Crystal & Space group & System & Theory & Remark & Result \\
\hline
rhombohedral Zr₂BiSb & R3m, No. 160 & ε_[0001] = -0.75%, uniaxial & PET-MAD-S 1.6 (machine-learned potential) & - & lowest optical-branch frequency at the BZ center (negative for an imaginary mode) 108.5 cm⁻¹ \\
Au3SnSb2 & I4/mmm & - & PET-OMat-S (machine-learned potential) & without LO-TO splitting & ω_max(Γ) 135 cm⁻¹ \\
ScBiS2 & C2/c & -2.4% uniaxial strain along [010], other dimensions held & r2SCAN & - & lowest optical-branch frequency at the BZ center (negative for an imaginary mode) 27.05 cm⁻¹ \\
orthorhombic MgCdHgSe₃ & Imm2, No. 44 & - & PBEsol & - & average volume per atom 28 Å3/atom \\
trigonal AlNH₂ & P3m1, No. 156 & in the unit cell of GaNH₂ & HSE06+D3(BJ) & - & calculated lowest direct bandgap 6.438 eV \\
tetragonal K₂MgSiTe₄ & I4̄, No. 82 & - & rMGGAC & doubtful & hole effective mass (harmonic mean over directions) 0.962 m_0 \\
tetragonal LaAsO₄ (lanthanum arsenate) & I4₁/amd, No. 141 & - & r2SCAN & without LO-TO splitting & ω_max(Γ) 854 cm⁻¹ \\
Mo3Ag & Immm & - & MACE-MPA-0 (machine-learned potential) & - & lowest optical-branch frequency at the BZ center (negative for an imaginary mode) 86.59 cm⁻¹ \\
MgAgSe2O6 & C2/m & - & LDA & - & D(E) averaged from about 0.4 eV below to about 0.4 eV above EF 0.213 states/eV per atom \\
MgHf2C & R-3m & - & HSE06 & - & average volume per atom 18 Å3/atom \\
trigonal YScPd₂Ga₂ & P3̄m1, No. 164 & - & PBEsol & - & single-crystal elastic constant C33 112.4 GPa; single-crystal elastic constant C44 31.19 GPa; direction-averaged Drude plasma frequency 4.773 eV; ħω_p,ab 4.450 eV; unscreened plasma frequency along c 5.362 eV; ⟨ρλ⟩ (orientational average) 12.30 10⁻¹⁶ Ω m² \\
tetragonal LaPd₂GeSi & I4mm, No. 107 & in the unit cell of LaCu₂GeSi & HSE06 & - & lowest optical-branch frequency at the BZ center (negative for an imaginary mode) 109.1 cm⁻¹ \\